Formula; Space group; Case; Theory; Remark; Result
hexagonal La2O3; P-3m1; interstitial tungsten atom; r²SCAN with HSE06 band edges; "a lower state may be missing; an unsure finite-size correction; such peaks were too low in GaN"; emission peak if radiative (electron capture at charge +6) 1.84 eV
C; Fd-3m; substitutional copper impurity, charge -1, spin 1, about C2v symmetry, nucleus: Cu with 8 C at 1.76 to 2.49 Å, part of the defect and with the most spin; hybrid DFT (HSE06); -; "net spin on the atom (in its Voronoi cell) 0.604 electrons; net s spin on the atom (in its PAW sphere) -0.003 electrons; net p spin on the atom (in its PAW sphere) 0.135 electrons; net d spin on the atom (in its PAW sphere) 0.414 electrons"